{"formula": "W(110) (clean surface)", "case": "reaction [C4H9S]* + MoCl5 → Cl* + [C4H9S]MoCl4 at a full inhibitor layer of butanethiol (bound by BuSH → C4H9S* + ½ H2; 6.1 per nm²), 1.48 nm² cell, gas at 10 Pa", "xc": "transition-state theory on rev-vdW-DF2//r²SCAN+rVV10", "remark": "not checked against measurements; each molecule is taken to wait as the bound ion; from a constrained structure, not a true saddle; other bonds change too; the adsorbed precursor is ionized, so this holds only at about one per cell; the separated products may be too high; the top may be a constrained point on the way into the layer; with estimated vibrations", "log10 of the net rate per site in s⁻¹ at 250 °C, ignoring competing reactions": -23.3, "log10 of the net rate per site in s⁻¹ at 400 °C, ignoring competing reactions": -18.4, "log10 of the net rate per site in s⁻¹ at 550 °C, ignoring competing reactions": -15.2}
{"formula": "clean amorphous HfO₂", "case": "reaction Hf(OtBu)4 → Hf(OtBu)3* + OtBu* (Hf(OtBu)4 = tetrakis(tert-butoxo)hafnium), 1.19 nm² cell, gas at 10 Pa", "xc": "transition-state theory on HSE06-D3(BJ)//r²SCAN+rVV10", "remark": "r2SCAN+rVV10 missed its lab check on sticking probabilities; crowded by its periodic images; one patch of a glass that a learned potential made; the product can fall back, so it assumes a further step that takes 1 s", "log10 of the net rate per site in s⁻¹ at 150 °C, ignoring competing reactions": 1.6, "log10 of the net rate per site in s⁻¹ at 250 °C, ignoring competing reactions": 1.4, "log10 of the net rate per site in s⁻¹ at 350 °C, ignoring competing reactions": 1.3, "log10 of the net rate per site in s⁻¹ at 450 °C, ignoring competing reactions": 1.3}
{"formula": "bare Mo(110)", "case": "reaction [C4H9S]* + Mo(CO)6 → [C4H9S]Mo(CO)5* + CO at a full inhibitor layer of butanethiol (bound by BuSH → C4H9S* + ½ H2; 5.9 per nm²), 1.54 nm² cell, gas at 10 Pa", "xc": "transition-state theory on rev-vdW-DF2//r²SCAN+rVV10", "remark": "not checked against measurements; a structure isn't fully relaxed; from a constrained structure, not a true saddle; the final products' energy is unknown; with estimated vibrations", "log10 of the net rate per site in s⁻¹ at 150 °C, ignoring competing reactions": -60.9, "log10 of the net rate per site in s⁻¹ at 250 °C, ignoring competing reactions": -49.7, "log10 of the net rate per site in s⁻¹ at 350 °C, ignoring competing reactions": -42.0}
{"formula": "bare (100) face of TiN", "case": "reaction SiH3(NSi2H6) → SiH3* + NSi2H6* at a full inhibitor layer of aniline (bound by aniline → C6H6N* + ½ H2; 4.5 per nm²), less one molecule per cell,, 1.78 nm² cell, gas at 10 Pa", "xc": "transition-state theory on rev-vdW-DF2//r²SCAN+rVV10", "remark": "not checked against measurements; from a constrained structure, not a true saddle; the product can fall back, so it assumes a further step that takes 1 s; the top may be a constrained point on the way into the layer; with estimated vibrations", "log10 of the net rate per site in s⁻¹ at 150 °C, ignoring competing reactions": -8.0, "log10 of the net rate per site in s⁻¹ at 250 °C, ignoring competing reactions": -9.6, "log10 of the net rate per site in s⁻¹ at 350 °C, ignoring competing reactions": -10.6}
{"formula": "Co(0001) (clean surface)", "case": "reaction CoCp(CO)2 → Co(C5H5)(CO)* + CO* (CoCp(CO)2 = dicarbonyl(cyclopentadienyl)cobalt), 0.84 nm² cell, gas at 10 Pa", "xc": "transition-state theory on rev-vdW-DF2//r²SCAN+rVV10", "remark": "this method missed its lab check on sticking probabilities; with estimated vibrations", "log10 of the net rate per site in s⁻¹ at 150 °C, ignoring competing reactions": 3.7, "log10 of the net rate per site in s⁻¹ at 250 °C, ignoring competing reactions": 3.2, "log10 of the net rate per site in s⁻¹ at 350 °C, ignoring competing reactions": 2.8, "log10 of the net rate per site in s⁻¹ at 450 °C, ignoring competing reactions": 2.5}
{"formula": "bare Cu(110)", "case": "reaction Ru(EtCp)2 → C14H17Ru* + H* (by C-H scission; Ru(EtCp)2 = bis(ethylcyclopentadienyl)ruthenium), 1.08 nm² cell, gas at 10 Pa", "xc": "transition-state theory on optB88-vdW//r²SCAN+rVV10", "remark": "r2SCAN+rVV10 missed its lab check on sticking probabilities; assumes that the H is carried off; crowded by its periodic images", "log10 of the net rate per site in s⁻¹ at 150 °C, ignoring competing reactions": 1.6, "log10 of the net rate per site in s⁻¹ at 250 °C, ignoring competing reactions": 1.2, "log10 of the net rate per site in s⁻¹ at 350 °C, ignoring competing reactions": 0.9, "log10 of the net rate per site in s⁻¹ at 450 °C, ignoring competing reactions": 0.7}
{"formula": "amorphous SiO₂ with 4.1 OH per 100 Å² of surface", "case": "reaction C6H6O3P* + H* → PhPO3H2 at a full inhibitor layer of phenylphosphonic acid (bound by PhPO3H2 + OH* → PC6H6O3* + H2O; 3.4 per nm²), 1.45 nm² cell", "xc": "transition-state theory on HSE06-D3(BJ)//r²SCAN+rVV10", "remark": "r2SCAN+rVV10 missed its lab check on layers' densities and losses; one patch of a glass that a learned potential made; the loss may only thin the layer; the saddle may be that of another motion; the slab has a lower form", "log10 of the net rate per site in s⁻¹ at 150 °C, ignoring competing reactions": -22.9, "log10 of the net rate per site in s⁻¹ at 250 °C, ignoring competing reactions": -14.5, "log10 of the net rate per site in s⁻¹ at 350 °C, ignoring competing reactions": -8.9, "log10 of the net rate per site in s⁻¹ at 450 °C, ignoring competing reactions": -4.8}
{"formula": "amorphous Al₂O₃ (7.2 OH per nm²) after chemisorption of Mo(PhEt)2 as O-Mo(PhEt)(PhEt·H)* at O-H* sites, with no ligand released", "case": "reaction Mo(PhEt)(PhEt·H)* + H2 → Mo(PhEt·H)(H2)* + PhEt, 2.22 nm² cell, gas at 10 Pa", "xc": "transition-state theory on r²SCAN+rVV10", "remark": "not checked against measurements; a lower path may exist; one patch of a glass that a learned potential made; the adsorbed product is no minimum; the slab has a lower form; with estimated vibrations", "log10 of the net rate per site in s⁻¹ at 150 °C, ignoring competing reactions": -17.1, "log10 of the net rate per site in s⁻¹ at 250 °C, ignoring competing reactions": -12.2, "log10 of the net rate per site in s⁻¹ at 350 °C, ignoring competing reactions": -8.9, "log10 of the net rate per site in s⁻¹ at 450 °C, ignoring competing reactions": -6.5}